DFT-PBEsol run on HfNiGe2 (P4/nmm), (100) surface plane, 3.8 Å thick film finished: γ_surf = 1.7 J m-2
optB88-vdW run on LaZn4 (Cmcm), neutral La monovacancy, 30-site supercell finished: DOS within ~0.4 eV of E_F = 0.617 states/eV per atom
PBEsol+D3(BJ) run on AgHS (Ama2), (110) surface plane, 10.8 Å thick film finished: ionisation energy = 5.3 eV
DFT-HSE06 run on RbTlI2 (R3m), Cd dopant on a Tl site, 1 in every 7 substituted finished: substitutional energy = 1.5 eV